Simulation summary

Cr1 In1 Na2 Se4 [No. 10] was studied in DFT (r2SCAN), where its electron effective mass along [010] equals 0.52 mₑ, its electron effective mass in a direction tilted 11 degrees from the a axis equals 0.91 mₑ and its conduction-band effective mass at 11° from the normal to the (001) plane equals 1.8 mₑ. Within r²SCAN+rVV10, Cl1 K1 Pb1 S1 [No. 160] is found to have an in-plane (ab) electron effective mass of 0.36 mₑ and an electron m* (∥ c) of 2.1 mₑ.